Computed values

At the HSE06 with spin–orbit coupling level, the In0.5Al0.5As0.75Sb0.25/Al0.125In0.875As interface on a (001) GaSb substrate shows an electron barrier from the first layer into the second of -0.518 eV, a hole barrier from the first layer into the second of 0.072 eV, a theoretical first layer's gap of 0.894 eV and a theoretical second layer's gap of 0.448 eV.

According to r2SCAN+rVV10 with HSE06 band edges, the cubic CdS (110)/cubic InAs (110) heterojunction, coincidence cell 2 (remark: this method missed its lab check) has a valence offset (film less substrate) of -1.43 eV and a conduction offset (film less substrate) of 0.39 eV.

According to r2SCAN+rVV10 with HSE06 band edges, P213 CoSi(111) on P63mc ZnO(10-10) (remark: this method failed a lab check: a barrier's change between two metals on one substrate) has an electron barrier of 0.22 eV and a hole barrier of 2.30 eV.

According to r2SCAN+rVV10, Pm-3m YPd3(110) on Fdd2 Ag2O3(010) has a shortest distance across of 1.95 Å and an interface dipole of -2.75 eV.

At the r2SCAN+rVV10 level, Cmce CoGe2(110) on Fm-3m CrN(100) shows a shortest distance across of 1.85 Å and an interface dipole of 0.57 eV.

According to r2SCAN with HSE06 band edges, the YS/O-terminated diamond (100) contact (remark: this method failed its lab check) has an electron barrier of 4.70 eV and a hole barrier of 0.59 eV.

At the r2SCAN+rVV10 level, a cubic ScPt3 (110)/cubic CdO (100) junction (remark: this method failed a lab check: work of separation) shows a work of separation of 1.94 J/m².

According to HSE06 with spin–orbit coupling, In0.25Al0.5625Ga0.1875As0.3125Sb0.6875/InAs on GaSb(110) has a hole barrier from the first layer into the second of 0.251 eV and a theoretical second layer's gap of 0.253 eV.

According to r2SCAN+rVV10, the cubic CdTe (110)/cubic InSb (110) heterojunction has a valence offset (film less substrate) of -0.65 eV. Experimentally, the interface of InSb with CdTe has a valence band offset of 0.87 eV (in size).

According to r2SCAN with HSE06 band edges, the CoSi/diamond (100) contact (remark: this method failed its lab check) has an electron barrier of 4.63 eV and a hole barrier of 0.66 eV.

At the r2SCAN+rVV10 with HSE06 band edges level, the orthorhombic Sr3Sn2O7 (100)/tetragonal ZnAl2Se4 (100) heterojunction shows a valence offset (film less substrate) of 1.91 eV and a conduction offset (film less substrate) of 2.81 eV.

At the r2SCAN with HSE06 band edges level, Pd3Sn on ZnTe(110) (remark: this method failed its lab check) shows an electron barrier of 1.33 eV and a hole barrier of 0.63 eV.

According to r2SCAN+rVV10 with HSE06 band edges, the tetragonal LaSF (001)/tetragonal BaMoO4 (001) heterojunction has a valence offset (film less substrate) of 2.09 eV and a conduction offset (film less substrate) of -1.08 eV.

According to r2SCAN+rVV10, a tetragonal ZrO2 (100)/orthorhombic Na3AgO2 (001) junction has a work of separation of 1.32 J/m², a shortest distance across of 2.11 Å and an interface dipole of 2.75 eV.

At the r2SCAN+rVV10 level, a rhombohedral PdCoO2 (0001)/orthorhombic ZrO2 (210) junction (remark: this method failed a lab check: work of separation) shows a work of separation of 2.25 J/m².

According to DFT (r2SCAN), the interface of β-Si3N4 on Si(111) (remark: an idealized interface; this method failed its lab check) has a valence band offset (Si3N4 less Si) of -1.01 eV and a conduction band offset (Si3N4 less Si) of 3.31 eV.

At the DFT (r2SCAN) level, the Nb/CdTe (001) contact shows an interface energy of 0.47 J/m².

At the dielectric-dependent PBE0 level, amorphous Hf0.7Si0.3O1.71N0.19 on 4H-SiC (remark: a learned potential made the glass) shows a theoretical insulator gap of 6.130 eV.

At the r2SCAN+rVV10 with HSE06 band edges level, I41/amd TbVO4(110) on Pmc21 AlInN2(100) [wurtzite (11-20)] (remark: 4f levels left out) shows a valence offset (film less substrate) of -2.77 eV and a conduction offset (film less substrate) of -0.83 eV.

According to r2SCAN+rVV10, ML MoSSe (Se side down) contacted by Td-MoTe2 has a unrelaxed work of separation of 0.273 J/m², a spacing of 3.517 Å, a work function of the contact of 4.639 eV and a change of vacuum level on adding the sheet of 0.809 eV.

At the r2SCAN+rVV10 level, a cubic MgCu2 (100)/tetragonal Ca4As2O (001) junction (remark: this method failed a lab check: work of separation) shows a work of separation of 1.19 J/m².

At the r2SCAN+rVV10 level, an orthorhombic TiB (101)/hexagonal ZnS (10-10) [4H polytype] junction shows a shortest distance across of 2.30 Å and an interface dipole of -0.71 eV.

At the r2SCAN with hybrid band edges level, the a-Dy0.7Al0.3O1.5/4H-SiC heterojunction (remark: a learned potential made the glass; 4f levels left out) shows a hole barrier of 2.556 eV.

According to r2SCAN with HSE06 band edges, the Ni2B/6H-SiC (0001) contact (remark: this method failed its lab check) has an electron barrier of 1.24 eV and a hole barrier of 1.67 eV.

According to HSE06 with spin–orbit coupling, Zn0.25Cd0.75Se/Hg0.25Mg0.75Se on Zn0.25Cd0.75Se(001) has an electron barrier from the first layer into the second of 0.296 eV, a hole barrier from the first layer into the second of 0.352 eV, a theoretical first layer's gap of 1.535 eV and a theoretical second layer's gap of 2.184 eV.

At the a dielectric-dependent hybrid with spin–orbit coupling level, the Ba0.5Sr0.5Hf0.5Ti0.5O3/AgNbO3 interface on a (001) Ba0.5Sr0.5Hf0.5Ti0.5O3 substrate shows a hole barrier from the first layer into the second of -0.901 eV, a theoretical first layer's gap of 4.346 eV and a theoretical second layer's gap of 2.205 eV.

At the HSE06 with spin–orbit coupling level, the In0.0625Ga0.9375As0.8125P0.1875/Al0.8125Ga0.1875As0.6875P0.3125 interface on a (001) GaAs substrate shows an electron barrier from the first layer into the second of 0.021 eV, a hole barrier from the first layer into the second of 0.504 eV, a theoretical first layer's gap of 1.393 eV and a theoretical second layer's gap of 1.918 eV.

According to r2SCAN+rVV10, Pm-3m ScAl3(100) on Im-3 IrP3(100) (remark: this method failed a lab check: work of separation) has a work of separation of 2.95 J/m².

According to DFT (r2SCAN), Pt_Er substitutional defect at the interface between Er3Si5(0001) and Si(111) (sheet concentration of 1.3×10¹⁴ atoms/cm²) (remark: another sort of site lies lower; an idealized interface; this method failed its lab check) has an electron barrier of 0.26 eV and a hole barrier of 0.52 eV.

At the DFT (r2SCAN) level, the PdSn3/AlGaN2 (0001) contact shows an interface energy of 1.31 J/m².

According to DFT (r2SCAN), amorphous P0.8Hf0.2O2.4 on GaN (remark: a learned potential made the glass) has an insulator density of 2.770 g/cm³ and an insulator's optical permittivity of 2.168.

At the r2SCAN+rVV10 with HSE06 band edges level, the tetragonal AcOCl (001)/tetragonal CdZnTe2 (001) [zincblende (100)] heterojunction shows a valence offset (film less substrate) of -2.86 eV and a conduction offset (film less substrate) of 1.30 eV.